Simulation summary

a free-standing (010) film of 5 cation layers cut from polar orthorhombic (Pca21) ZrO2, polar axis c, bare / r2SCAN+rVV10 (remark: this method missed its lab check; it may have no barrier to the lower form; only metastable) / relaxation of the metal-layer spacing d_1,2 compared with the bulk crystal (first layer on the side with the higher vacuum energy level) -1.4 % / relaxation of the metal-layer spacing d_2,3 compared with the bulk crystal (first layer on the side with the higher vacuum energy level) 8.0 % / relaxation of the metal-layer spacing d_3,4 compared with the bulk crystal (first layer on the side with the higher vacuum energy level) 0.1 % / relaxation of the metal-layer spacing d_4,5 compared with the bulk crystal (first layer on the side with the higher vacuum energy level) -3.2 %
a free-standing (111) film of 3 cation layers cut from polar orthorhombic (Pca21) Hf0.5Zr0.5O2, polar axis c, Hf and Zr in alternate planes, with 4 × (O replaced by 2 F) on each face per 45 Å² cell / r2SCAN+rVV10 (remark: not checked against measurements; it may have no barrier to the lower form; only metastable) / bulk-referenced out-of-plane strain between cation planes 1 and 2 (labeled from the face with positive bound polarization charge) 8.3 % / bulk-referenced out-of-plane strain between cation planes 2 and 3 (labeled from the face with positive bound polarization charge) 4.9 %
free-standing GeO2 in the rutile structure (P42/mnm, (100) slab, thickness = 6 cation layers), 2×2 cell, with 5 H2O taken up on each face per 51 Å² cell / r2SCAN+rVV10 (remark: not checked against measurements) / percent change in the distance between cation planes 1 and 2 with respect to the bulk (counting inward from each surface and averaging the two) 0.5 % / percent change in the distance between cation planes 2 and 3 with respect to the bulk (counting inward from each surface and averaging the two) -0.1 % / percent change in the distance between cation planes 3 and 4 with respect to the bulk (counting inward from each surface and averaging the two) -0.1 %